Simulation summary

crystal & case & method & remark & log10 of the first-order rate constant for reaction of the adsorbed species, in s⁻¹, at 250 °C \\
\hline
amorphous SiO2 with 4.1 OH per nm² & reaction O-H* + Ru(tmm)(CO)3 → O-Ru(CO)3(tmm·H)* (Ru(tmm)(CO)3 = tricarbonyl(trimethylenemethane)ruthenium) at a full inhibitor layer of phenylphosphonic acid (bound by PhPO3H2 + OH* → PC6H6O3* + H2O; 3.4 per nm²), 1.45 nm² cell, gas at 10 Pa & transition-state theory on HSE06-D3(BJ)//r2SCAN+rVV10 & not checked against measurements; a surface atom is drawn up, over an unknown barrier; from a constrained structure, not a true saddle; one patch of a glass that a learned potential made; the slab has a lower form; with estimated vibrations & -35.7 \\